First-principles data

Formula & Symmetry & System & Functional & Remark & log₁₀ D (D in m²/s) at 100 °C & log₁₀ D (D in m²/s) at 400 °C & log₁₀ D (D in m²/s) at 800 °C & Arrhenius activation energy E_a of diffusion at 400 °C [eV] & log₁₀ of the diffusivity prefactor in m²/s at 400 °C \\
\hline
TiAlN2 & I41/amd, No. 141 & P diffusing interstitially, P replacing N at rest, the N atom expelled, D along [001] (slowest direction) & RPBE + harmonic transition-state theory on rescaled r²SCAN geometries and vibrations & not checked against measurements; the small cell strains the interstitial, raising its energy; the small cell strains the saddle, raising its energy; one saddle of the network is mostly a move of host atoms, with an assumed prefactor; most of the impurity would be trapped at vacancies, so a measured diffusivity would be lower & -34.8 & -22.2 & -16.5 & 2.07 & -6.7 \\